DFT results

DFT-PBEsol gives InBSb₂ (space group P4̄m2, #115) a Debye temperature (elastic) of 228.2 K.
DFT-PBEsol predicts that Sn₈PtIr₃ (space group Pm3̄m, #221) has a Debye temperature (elastic) of 226.8 K.
PET-OMAD-S (machine-learned potential) gives Ge₃C (space group C2/m, #12) a Debye temperature (elastic) of 419.4 K.
DFT-PBEsol gives ScKTe₂ (space group P3̄m1, #164) a Debye temperature (elastic) of 219.3 K.